First-principles data

At the optB86b-vdW on r2SCAN geometries level, platinum impurity atoms dissolved in TiC in Fm3̄m, No. 225 (element-rich limits at μi = μi(pure element) or where a vacancy formation energy reaches zero, other compounds neglected) (remark: the same calculation in r2SCAN missed its lab check) shows an equilibrium activation energy of diffusion by C vacancies, from its most stable site (Ti-rich) of 2.87 eV and an equilibrium activation energy of diffusion by C vacancies, from its most stable site (C-rich) of 5.45 eV.

At the PBEsol on r2SCAN geometries level, copper impurity atoms dissolved in HfC in Fm3̄m, No. 225 (element-rich limits at μi = μi(pure element) or where a vacancy formation energy reaches zero, other compounds neglected) (remark: the same calculation in r2SCAN missed its lab check) shows an equilibrium activation energy of diffusion by C vacancies, from its most stable site (Hf-rich) of 3.19 eV and an equilibrium activation energy of diffusion by C vacancies, from its most stable site (C-rich) of 4.41 eV.

According to RPBE on r2SCAN geometries, aluminum impurity atoms dissolved in MoC in P6̄m2, No. 187 (element-rich limits at μi = μi(pure element) or where a vacancy formation energy reaches zero, other compounds neglected) (remark: the same calculation in r2SCAN missed its lab check; this route is in doubt) has an equilibrium activation energy of diffusion by C vacancies, from its most stable site (Mo-rich) of 5.40 eV and an equilibrium activation energy of diffusion by C vacancies, from its most stable site (C-rich) of 6.51 eV.